Simulation summary

Q: What does rSCAN give for bismuth orthoniobate (space group #36)?
A: The calculated energy gap is 2.70 eV.
Experiment gives BiNbO4 (phase not stated) a band gap of 2.6 eV.

Task: estimate the DFT (r2SCAN) result for CaCdAl4Ge2 (space group #166).
Answer: near-Fermi-level density of states (DOS, window half-width ≈ 0.2 eV) 0.184 states/eV per atom